Simulation summary

Rh(CH$_2$CHCH$_2$)$_3$ + O$_2$ + H$_2$ thermal ALD of Rh on an Rh(100) substrate, reactants dosed in the order listed, doses: 10 Pa for 2 s then 100 Pa for 10 s then 100 Pa for 10 s, with 5 s purges by a mean-field microkinetic model on RPBE//rev-vdW-DF2 (worse than guessing on published processes) (remark: this model missed its lab check; the precursor already loosens a ligand as it lands; the model has no sink for the precursor's carbon, so any that stays limits growth; saturation is unsure, as dense layers rebuild the surface) → lowest temperature of the ALD window (scanned from 50 to 400 °C) 75 °C